gas-phase silyl group transfer between Al(CH3)2Cl and SiH4 producing Al(SiH3)(CH3)2 and HCl was studied in ωB97X-D3(BJ), where its Al-Cl distance (reacting bond in the first reactant) equals 2.11 Å, its Al-Cl Mayer bond order (reacting bond in the first reactant) equals 1.14, its Hirshfeld charge on the Al in the first reactant equals 0.58 e, its H-Si distance (reacting bond in the second reactant) equals 1.48 Å and its H-Si Mayer bond order (reacting bond in the second reactant) equals 0.96. the PtClI(CO)2···AlClI2 product complex formed by gas-phase ligand exchange between PtCl2(CO)2 and AlI3 (2S+1 = 1) was studied in ωB97X-D3(BJ), where its Al-Cl distance (bond that the reaction forms) equals 2.09 Å and its Al-Cl Mayer bond order (bond that the reaction forms) equals 1.22. the ReHCl4···AlH2Cl product complex formed by gas-phase ligand exchange between ReCl5 and AlH3 (spin multiplicity 3) was studied in ωB97X-D3(BJ), where its Al-Cl distance (bond that the reaction forms) equals 2.09 Å and its Al-Cl Mayer bond order (bond that the reaction forms) equals 1.20. the gas-phase silylation Al(CH3)2Cl + Si2H6 → Al(SiH3)(CH3)2 + SiH3Cl was studied in ωB97X-D3(BJ), where its Al-Cl distance (reacting bond in the first reactant) equals 2.11 Å, its Al-Cl Mayer bond order (reacting bond in the first reactant) equals 1.14, its Hirshfeld charge on the Al in the first reactant equals 0.58 e, its Si-Si distance (reacting bond in the second reactant) equals 2.33 Å, its Si-Si Mayer bond order (reacting bond in the second reactant) equals 0.95 and its Hirshfeld charge on the Si at the reaction site in the second reactant equals 0.2 e. Within ωB97X-D3(BJ), the AlHCl2···Al(CH3)2Cl product complex formed by gas-phase ligand exchange between AlCl3 and AlH(CH3)2 (2S+1 = 1) is found to have a Al-Cl distance (bond that the reaction breaks) of 2.25 Å, a Al-Cl Mayer bond order (bond that the reaction breaks) of 0.72, a Al-H distance (bond that the reaction breaks) of 4.37 Å, a Al-H Mayer bond order (bond that the reaction breaks) of 0.00, a Al-H distance (bond that the reaction forms) of 1.56 Å and a Al-H Mayer bond order (bond that the reaction forms) of 0.96. the Ta(C2H5)Cl4···Al(C2H5)2Cl product complex formed by gas-phase ligand exchange between TaCl5 and Al(C2H5)3 (2S+1 = 1) was studied in ωB97X-D3(BJ), where its Al-Cl distance (bond that the reaction forms) equals 2.28 Å and its Al-Cl Mayer bond order (bond that the reaction forms) equals 0.63. the saddle point for the gas-phase InCl3 + Al(C2H5)3 → In(C2H5)Cl2 + Al(C2H5)2Cl ligand-exchange reaction (S = 0 pathway) was studied in ωB97X-D3(BJ), where its Al-Cl distance (forming bond) equals 2.18 Å and its Al-Cl Mayer bond order (forming bond) equals 0.90. Within ωB97X-D3(BJ), gaseous AlCl3(py) (name: trichloro(pyridine)aluminium) is found to have a Al-Cl distance (center to ligand) of 2.114 Å, a Al-N distance of 1.980 Å, a smallest Cl-Al-Cl angle of 114 degrees, a largest Cl-Al-Cl angle of 116 degrees, a smallest Cl-Al-N angle of 102 degrees and a largest Cl-Al-N angle of 104 degrees. Within ωB97X-D3(BJ), the saddle point for the gas-phase BCl3 + AlI3 → BCl2I + AlClI2 ligand-exchange reaction (reaction step 2 of 2 on the singlet potential energy surface) is found to have a Al-Cl distance (bond that the reaction forms) of 2.16 Å and a Al-Cl Mayer bond order (bond that the reaction forms) of 0.95. the transition state of the gas-phase ligand exchange WOCl4 + Al(CH3)3 → WO(CH3)Cl3 + Al(CH3)2Cl (singlet path, step 2 of 2) was studied in ωB97X-D3(BJ), where its Al-Cl distance (bond that the reaction forms) equals 2.17 Å and its Al-Cl Mayer bond order (bond that the reaction forms) equals 0.89. an intermediate complex in the ligand exchange AlCl3 + AlH3 → AlHCl2 + AlH2Cl in the gas phase (S = 0, new bonds formed and old bonds not yet broken) was studied in ωB97X-D3(BJ), where its Al-Cl distance (bond that the reaction breaks) equals 2.24 Å, its Al-Cl Mayer bond order (bond that the reaction breaks) equals 0.72, its Al-H distance (bond that the reaction breaks) equals 1.73 Å, its Al-H Mayer bond order (bond that the reaction breaks) equals 0.44, its Al-H distance (bond that the reaction forms) equals 1.69 Å and its Al-H Mayer bond order (bond that the reaction forms) equals 0.50. Within ωB97X-D3(BJ), an intermediate complex in the ligand exchange CuCl + AlH3 → CuH + AlH2Cl in the gas phase (2S+1 = 1, bonds present: old and new, off-path structure) is found to have a Al-Cl distance (bond that the reaction forms) of 2.32 Å and a Al-Cl Mayer bond order (bond that the reaction forms) of 0.62. the transition state for conversion of AlCl3 and HI into AlCl2I and HCl by homogeneous vapor-phase protonolysis (S = 0 pathway) was studied in ωB97X-D3(BJ), where its Al-Cl distance (breaking bond) equals 2.24 Å, its Al-Cl Mayer bond order (breaking bond) equals 0.80, its H-I distance (breaking bond) equals 1.85 Å, its H-I Mayer bond order (breaking bond) equals 0.54, its Al-I distance (forming bond) equals 2.62 Å and its Al-I Mayer bond order (forming bond) equals 0.72. Within ωB97X-D3(BJ), gaseous AlCl(NMe2)⁺ (singlet, cation of: chloro(dimethylamido)aluminium) is found to have a Al-Cl distance of 2.006 Å, a Al-N distance of 1.708 Å and a Cl-Al-N angle of 180 degrees. the WO2(CH3)Cl···Al(CH3)2Cl product complex formed by gas-phase ligand exchange between WO2Cl2 and Al(CH3)3 (2S+1 = 1) was studied in ωB97X-D3(BJ), where its Al-Cl distance (bond that the reaction forms) equals 2.34 Å and its Al-Cl Mayer bond order (bond that the reaction forms) equals 0.54. Within ωB97X-D3(BJ), the CoHCl···AlH2Cl product complex formed by gas-phase ligand exchange between CoCl2 and AlH3 (multiplicity = 4) is found to have a Al-Cl distance (bond that the reaction forms) of 2.28 Å and a Al-Cl Mayer bond order (bond that the reaction forms) of 0.64.